At the transition-state theory on rev-vdW-DF2//r2SCAN+rVV10 level, trimethylgallium adsorbed on a full inhibitor layer of (dimethylamino)trimethylsilane (bound by SiMe3(NMe2) + H* → SiC3H9* + C2H7N; 2.5 per nm²) on amorphous HfO2 with 6.7 OH per nm² (1.19 nm² cell, gas at 10 Pa) (remark: not checked against measurements; one patch of a glass that a learned potential made; with estimated vibrations) shows a base-10 logarithm of the equilibrium fractional coverage of the intact adsorbate at 250 °C, without reactions of -12.6.